First-principles data

With r²SCAN+D3(BJ), we obtain for Ti3Sn (space group I4/mmm) a D(E) averaged from about 0.2 eV below to about 0.2 eV above E$_F$ of 1.017 states/eV per atom and an average Fermi velocity of 2.462 10⁵ m/s.
With GAM, we obtain for the (100) surface of Nb5In2 (space group C2/m) (14.9 Å film) a D(E) averaged from about 0.2 eV below to about 0.2 eV above E$_F$ of 0.849 states/eV per atom.
Calculations on the (101) surface of Nb5Al3 (space group I4/mcm) (9.1 Å film) with PBEsol yield a D(E) averaged from about 0.2 eV below to about 0.2 eV above E$_F$ of 0.947 states/eV per atom.
Calculations on a (010)-oriented surface of V$_9$Cu (space group Cmmm) (5.9 Å film) with HSE03 yield a D(E) averaged from about 0.2 eV below to about 0.2 eV above E$_F$ of 1.056 states/eV per atom.
Calculations on a (100)-oriented surface of Sc$_2$CuGa$_2$ (space group P4/mbm) (9.7 Å film) with HSE06 yield a D(E) averaged from about 0.2 eV below to about 0.2 eV above E$_F$ of 0.514 states/eV per atom.
With rev-vdW-DF2, we obtain for a (10$\bar{1}$0)-oriented surface of HfPdAs (space group P$\bar{6}$2m) (5.7 Å film) a D(E) averaged from about 0.2 eV below to about 0.2 eV above E$_F$ of 0.799 states/eV per atom.
Calculations on BaSrPtGe (space group R3m) with HSE06 yield a D(E) averaged from about 0.2 eV below to about 0.2 eV above E$_F$ of 0.480 states/eV per atom and an average Fermi velocity of 3.736 10⁵ m/s.
Calculations on the (010) surface of Ti6VRh5 (space group Cmmm) (19.3 Å film) with HSE06 yield a D(E) averaged from about 0.2 eV below to about 0.2 eV above E$_F$ of 0.488 states/eV per atom.
With WC, we obtain for a (100)-oriented surface of Ba$_2$Bi (space group I4/mmm) (7.8 Å film) a D(E) averaged from about 0.2 eV below to about 0.2 eV above E$_F$ of 0.650 states/eV per atom.
With r²SCAN+SOC, we obtain for a (100)-oriented surface of TiTa$_8$ (space group I4/mmm) (9.8 Å film) a D(E) averaged from about 0.2 eV below to about 0.2 eV above E$_F$ of 0.887 states/eV per atom.
Calculations on a (110)-oriented surface of V$_3$Mo (space group Fm$\bar{3}$m) (8.5 Å film) with r²SCAN yield a D(E) averaged from about 0.2 eV below to about 0.2 eV above E$_F$ of 1.163 states/eV per atom.
Calculations on a 2D sheet of Ge$_2$Te$_3$ (space group R$\bar{3}$m) (2 layers) with TM yield a D(E) averaged from about 0.2 eV below to about 0.2 eV above E$_F$ of 0.589 states/eV per atom.
Calculations on the (010) surface of Sr2Ga2Al (space group C2/m) (6.9 Å film) with PBEsol yield a D(E) averaged from about 0.2 eV below to about 0.2 eV above E$_F$ of 0.574 states/eV per atom.
Calculations on the (010) surface of AuNi3Sn3 (space group Cm) (6.0 Å film) with PBEsol yield a D(E) averaged from about 0.2 eV below to about 0.2 eV above E$_F$ of 0.686 states/eV per atom.
With r²SCAN-L, we obtain for Au$_2$Cu$_2$SnSb (space group I4mm) a D(E) averaged from about 0.2 eV below to about 0.2 eV above E$_F$ of 0.306 states/eV per atom.
Calculations on a (110)-oriented slab of Ba$_2$MgAu (about 8 Å thick (on the ordered crystal's own axes), with Ni for the outermost Au) with MGGAC yield a D(E) averaged from about 0.2 eV below to about 0.2 eV above E$_F$ of 0.958 states/eV per atom.
With HSE06, we obtain for a (110)-oriented surface of MnP-type tungsten phosphide (space group Pnma) (5.6 Å film) a D(E) averaged from about 0.2 eV below to about 0.2 eV above E$_F$ of 0.352 states/eV per atom.
Calculations on a (10$\bar{1}$0)-oriented surface of Mg$_2$Ir$_3$Sb (space group P$\bar{3}$m1) (7.7 Å film) with r²SCAN+SOC yield a D(E) averaged from about 0.2 eV below to about 0.2 eV above E$_F$ of 0.636 states/eV per atom.
Calculations on the (100) face of URu₂Si₂ (space group I4/mmm) (6.2 Å thick film) with PBEsol (remark: not the ground state) yield a D(E) averaged from about 0.2 eV below to about 0.2 eV above E$_F$ of 1.825 states/eV per atom, a spin polarization near E$_F$ of 61.30 % and a largest atomic spin magnetic moment of 1.985 Bohr magnetons.
With r²SCAN+SOC, we obtain for the (110) surface of W2PtPd3 (space group Pmm2) (9.0 Å film) a D(E) averaged from about 0.2 eV below to about 0.2 eV above E$_F$ of 0.564 states/eV per atom.
With r²SCAN, we obtain for a (100)-oriented surface of ZrNbSn (space group I4/mmm) (8.0 Å film) a D(E) averaged from about 0.2 eV below to about 0.2 eV above E$_F$ of 1.168 states/eV per atom.
With HISS, we obtain for a (110)-oriented surface of BaPtPdAl$_2$ (space group Cmme) (6.7 Å film) (remark: doubtful) a D(E) averaged from about 0.2 eV below to about 0.2 eV above E$_F$ of 0.404 states/eV per atom.
With r²SCAN, we obtain for a (110)-oriented slab of TiRu$_2$Ge (about 8 Å thick, with Sn for the outermost Ge) a D(E) averaged from about 0.2 eV below to about 0.2 eV above E$_F$ of 0.508 states/eV per atom.
With HSE12, we obtain for a (001)-oriented surface of LaPb (space group I4$_1$/amd) (16.6 Å film) a D(E) averaged from about 0.2 eV below to about 0.2 eV above E$_F$ of 0.540 states/eV per atom.
Calculations on a (11$\bar{2}$0)-oriented surface of Y$_2$CuAs$_2$ (space group P6$_3$/mmc) (6.1 Å film) with r²SCAN yield a D(E) averaged from about 0.2 eV below to about 0.2 eV above E$_F$ of 0.443 states/eV per atom.
With PBEsol, we obtain for a (11$\bar{2}$0)-oriented surface of Ba$_2$CaAu (space group R3m) (6.7 Å film) a D(E) averaged from about 0.2 eV below to about 0.2 eV above E$_F$ of 1.276 states/eV per atom.
With HSE06, we obtain for the (100) surface of La5Ir2Zn5 (space group C2/m) (17.2 Å film) a D(E) averaged from about 0.2 eV below to about 0.2 eV above E$_F$ of 0.700 states/eV per atom.
With PBEsol, we obtain for a (110)-oriented surface of MgRuRhSi (space group F$\bar{4}$3m) (6.3 Å film) (remark: doubtful) a D(E) averaged from about 0.2 eV below to about 0.2 eV above E$_F$ of 0.728 states/eV per atom.
With r²SCAN+SOC, we obtain for a (110)-oriented surface of L21 ScPd$_2$Al (11.1 Å film) a D(E) averaged from about 0.2 eV below to about 0.2 eV above E$_F$ of 0.568 states/eV per atom.
Calculations on Ti$_3$Ir$_2$Ge$_3$ (space group P$\bar{6}$2m) with r²SCAN+SOC yield a D(E) averaged from about 0.2 eV below to about 0.2 eV above E$_F$ of 0.699 states/eV per atom.
With vdW-DF-cx, we obtain for Ti$_4$MoN$_4$ (space group I4/m) a D(E) averaged from about 0.2 eV below to about 0.2 eV above E$_F$ of 0.316 states/eV per atom.
Calculations on ordered TiIn$_{0.5}$Ga$_{0.5}$ (space group P4/mmm) with PBEsol yield a D(E) averaged from about 0.2 eV below to about 0.2 eV above E$_F$ of 0.761 states/eV per atom and an average Fermi velocity of 3.223 10⁵ m/s.